First-principles data

Calculations on SrFeSbO5 (C2/c) with hybrid DFT (HSE06) yield a strongest Raman line above 50 cm⁻¹ in HSE06 of 499 cm⁻¹, a scattering efficiency of the strongest Raman line above 50 cm⁻¹ in HSE06 of 87.4 10⁻⁹ per cm and steradian, a scattering efficiency of all the Raman lines above 50 cm⁻¹, longitudinal ones aside, in HSE06 of 407.8 10⁻⁹ per cm and steradian, a share of the strongest Raman line in the spectrum's area, in HSE06 of 21 % and a highest vibration at Γ, without the longitudinal shift, in HSE06 of 827 cm⁻¹.